First-principles data

We ran r2SCAN on substitutional P on the Al site at the Σ3 (112)[1-10] symmetric tilt grain boundary of CsCl-type NiAl (segregation site: most compressed Al, boundary area per solute atom = 0.80 nm²) (remark: not checked against measurements) and found that its energy change on moving the solute from a substitutional site in bulk NiAl to the segregation site is -0.10 eV. When an ordered monolayer of the phosphonic acid C11H23O3P (R-PO(OH)2 → RPO3H* + ½ H2, R = undec-10-enyl) on bare Co(0001) (3.81 molecules per nm², 1 per cell) is calculated with rev-vdW-DF2 (remark: not checked against measurements), the monolayer formation energy per molecule from the uncoated substrate and the vapor (negative values favorable) is -2.44 eV, the energy change per unit area on reaction of the gas with the uncoated surface (negative if energy is released) is -9.3 eV/nm² and the surface work function prior to functionalisation is 5.22 eV. We ran r2SCAN-D4//ωB97X-D3(BJ) on the gas-phase dissociative ionization e⁻ + Si(nPr)(OMe) → Si(OMe) + nPr⁺ (rearranged) + 2 e⁻ (remark: not checked against measurements) and found that its thermochemical onset at 0 K is 9.96 eV. We ran optB88-vdW//rev-vdW-DF2 on the surface reaction CHCHCHCCH_ads → CHCHCH_ads + CHC_ads on TaSi$_{2}$(10-12), Si termination (remark: not checked against measurements) and found that its reaction energy with each species adsorbed separately is -0.75 eV. We ran harmonic free energies on optB88-vdW//rev-vdW-DF2 on surface-bound PF$_{3}$ on the mixed Co/Si-terminated (110) plane of CoSi$_{2}$ (in-plane cell area 1.21 nm²) (remark: not checked against measurements; rough, and ignores reactions) and found that its equilibrium adlayer density at 200 °C in 10 Pa PF$_{3}$ is 3.3 per nm², its equilibrium adlayer density at 300 °C in 10 Pa PF$_{3}$ is 0.0 per nm² and its equilibrium adlayer density at 400 °C in 10 Pa PF$_{3}$ is 0.0 per nm². We ran rev-vdW-DF2 on the band of the Si-H stretch of SiH bonded to two Ge (one mode per cell) at the reacting site after the step H* + H* → H2(g) (with both atoms from the first of two neighbouring top atoms that aren't dimerised (SiH-H and SiH-H); each site atom also has an outer H) on H-covered Ge(001)-2×1, with its top layer of Si (in-plane cell area of 2.6 nm²) (remark: not checked against measurements; the product may have lower forms) and found that its surface-normal component of the infrared intensity per cell is 17 km/mol. We ran ωB97M-V//PBE0-D3(BJ) on the gas-phase reaction TaCl4(OSiH3) → TaCl4 + OSiH3 (remark: not checked against measurements) and found that its reaction enthalpy for bond cleavage at 298 K is 438.3 kJ mol⁻¹, its reaction Gibbs free energy at 298 K and 1 bar is 388 kJ mol⁻¹, its reaction Gibbs free energy at 500 K and 1 bar is 351 kJ mol⁻¹ and its reaction Gibbs free energy at 700 K and 1 bar is 315 kJ mol⁻¹. We ran LAK on r2SCAN geometries on an O atom (bonded to 1 Ga and 2 Zn; 2.98 Å from the defect) at an O vacancy holding one H (charge +1; as H on metal; the missing O was bonded to 2 Ga and 1 Zn; nearest metals Ga at 1.8 Å, Ga at 2.1 Å, Ga at 3.2 Å, Zn at 3.4 Å and Zn at 3.4 Å) in amorphous In-Ga-Zn oxide (In:Ga:Zn = 1:1:2) (remark: such values missed their lab check; a learned potential made the glass; includes a lasting rearrangement of the glass; the sign means little, as η is near 1) and found that its ¹⁷O quadrupole coupling constant (C_Q) is -4.11 MHz. When an isolated pair of neutral O and Kr atoms (lowest electronic state found, spin-unrestricted) is calculated with scalar-relativistic Hartree-Fock (remark: unlike r2SCAN's), the net number of unpaired spins at a separation of 0.25 Å is 2. We ran PBEsol on the band of the O-H stretch of OH bonded to two Hf (one mode per cell) at the reacting site before the step O-H* + O-HfCl3* → (O)2HfCl2* + HCl (earlier: HfCl4 binds at O-H and loses Cl as HCl) on hydroxylated monoclinic HfO$_{2}$(-111) slab carrying 2.3 bridging and 2.3 terminal OH groups per square nanometer (in-plane cell area of 1.3 nm²) (remark: such values missed their lab check in r2SCAN+rVV10) and found that its vibrational frequency in the harmonic approximation is 3657 cm⁻¹. We ran HSE06 on r2SCAN geometries on an O atom (bonded to 1 Ga and 3 Zn at 1.89 to 2.20 Å) in amorphous multicomponent oxide with In, Ga and Zn cations in a mole ratio of 1:3:6 (sample 1, generated by quenching, no defect introduced) (remark: such values missed their lab check; a learned potential made the glass) and found that its ¹⁷O quadrupole coupling constant (C_Q) is 2.96 MHz. We ran PBE0-D3(BJ)//ωB97X-D3(BJ) on the gas-phase dissociative electron attachment e⁻ + InMe2(OH) → InMe(OH)⁻ + CH3 (remark: not checked against measurements) and found that its thermochemical onset at 0 K is 0.98 eV. We ran r2SCAN+rVV10//rev-vdW-DF2 on the H-transfer step from adsorbed CH$_{3}$C(C)CHC(C)CH$_{2}$ to the Ru(0001) surface, CH$_{3}$C(C)CHC(C)CH$_{2}$* → CH$_{3}$C(C)CHC(C)CH* + H* (remark: not checked against measurements) and found that its reaction energy with each species adsorbed separately is 0.21 eV. We ran rev-vdW-DF2 on the reaction SiClI3* → SiI3* + Cl* on Si-terminated NiSi2(111) (remark: this method missed its lab check; a lower path, on which other bonds change too, may exist) and found that its forward barrier E$_{a}$,fwd, referenced to the adsorbed reactant is 0.72 eV and its energy of the activated complex relative to the reactant in the gas phase is 0.01 eV. When MoBr$_{3}$ adsorbed on Mo(110) already carrying 8.0 O adatoms per square nanometre (in-plane cell area 1.12 nm²) is calculated with optB88-vdW//rev-vdW-DF2 (remark: the same calculation in rev-vdW-DF2 missed its lab check on clean surfaces; the layer rearranges into a higher form than its reference, and a lower one may exist), the binding energy to the surface (negative if bound) is -4.46 eV. We ran r2SCAN-D4//ωB97X-D3(BJ) on electron-attachment-induced H$_{2}$O loss from gas-phase W(CO)$_{5}$(OH$_{2}$) giving W(CO)$_{5}$⁻ (remark: not checked against measurements) and found that its thermochemical onset at 0 K is -1.43 eV.